Task: estimate the PBE result for TaNbW2O8 (010) [Cmm2, No. 35] (film thickness 7.0 Å).
Answer: computed energy gap 0.00 eV

Q: What does LDA give for the (0001) surface plane of quartz (SiO2) [P3_121, No. 152] (film thickness 5.5 Å)?
A: The ionization potential is 8.52 eV.
When SiO2 (amorphous) is measured, the ionisation energy is 9.4 eV.

Q: What does vdW-DF give for MgCd4Se2Te3 [I-4m2, No. 119]?
A: The computed direct band gap is 0.985 eV.

Task: estimate the LAK result for In2NP (11-20) [P3m1, No. 156] (film thickness 5.8 Å).
Answer: computed direct band gap 0.894 eV

Q: What does r²SCAN+D3(BJ) give for a freestanding sheet of TiSSe [P3m1, No. 156] (5 ML)?
A: The cleavage energy E_cl is 0.44 J m-2.

Task: estimate the PBE result for LaRuSi [P4/nmm, No. 129].
Answer: density of electronic states g(E) within roughly 0.4 eV on either side of the Fermi level 0.657 states/eV per atom

Task: estimate the PBE result for a neutral Ag vacancy defect (site 2 of 2) in Ag2GeWSe6 [R3, No. 146] (30-atom cell, chemical potentials of the pure elements) (remark: doubtful: it includes the strain energy of another functional's geometry).
Answer: formation energy E_f 0.32 eV

Task: estimate the PW91 result for a substitutional Ga impurity at the Ge site in Ti2SiGe [Pmmm, No. 47] (at a (100) biaxial strain of -1.2% (ordered structure's axes), site fraction 1/8).
Answer: density of electronic states g(E) within roughly 0.4 eV on either side of the Fermi level 0.665 states/eV per atom

Q: What does PBE give for Ni2GeSi (100) [Pmn2_1, No. 31] (film thickness 5.1 Å)?
A: The average distance from each atom to its closest neighbor is 2.288 Å, the vertical distance between the film's topmost and bottommost nuclei is 3.359 Å and the minimum interatomic distance is 2.243 Å.

Q: What does rigid-ion Morse (force field) give for SnGeO4 (010) [P2_1/c, No. 14] (film thickness 9.4 Å)?
A: The surface formation energy is 2.08 J m-2.

Q: What does PBEsol give for a neutral Co-on-Ni antisite in CoNi2Si6 [Immm] (36-atom cell)?
A: The density of electronic states g(E) within roughly 0.4 eV on either side of the Fermi level is 0.171 states/eV per atom.

Q: What does PBEsol give for Ge2STe (010) [Cm, No. 8] (film thickness 6.0 Å)?
A: The computed energy gap is 0.58 eV.